Simulation summary

LAK on r2SCAN geometries gives an H atom (neighbours Ga at 1.55 Å (which has 3 O); nearest O at 2.72 and 2.81 Å) at interstitial H (charge -1; as H on metal; nearest metals Ga at 1.6 Å, Zn at 2.9 Å, Ga at 3.2 Å, In at 3.2 Å and Ga at 3.3 Å) in InGaZnO₄ (amorphous) (remark: such values missed their lab check, which had only other elements; a learned potential made the glass; usually not the lowest form at this charge) a ²H quadrupolar coupling constant (C_Q) of 0.080 MHz and an electric-field-gradient (EFG) asymmetry η of 0.04.
r2SCAN on HSE06 geometries gives As on Si's site next to N on O's site in α-quartz SiO2 (P3221) (charge -1, spin 1/2, about C1 symmetry, nucleus: O with 1 Si at 1.61 Å and 1 As at 1.80 Å, 1.8 Å from the atom with the most spin) (remark: this charge is never the stable one; in a test radical the isotropic part was over 25% off the all-electron value) an a_iso(¹⁷O) of -59.8 MHz and an anisotropic ¹⁷O hyperfine coupling constant b (A∥ = a + 2b) of -4.40 MHz.
r2SCAN with HSE06 band edges gives Y substituting for Hf in m-HfO₂ (remark: this method missed its lab check) a maximum stable charge state, q_max of 1 e and a lowest value of q among the stable charge states of -1 e.
r2SCAN+rVV10 predicts that an N atom (in N2; bonded to N, and to Ru of the surface) of reacted N2O (split into N2 (on Ru) and O (on Ru)) on bare Ru(0001) surface (coverage 0.99 per nm²) (remark: other products may be lower) has a N–N bond length of 1.11 Å, a bond length between adsorbate N and surface Ru of 1.98 Å and a vertical distance above the highest heavy atom of the adsorbate-free surface of 2.1 Å.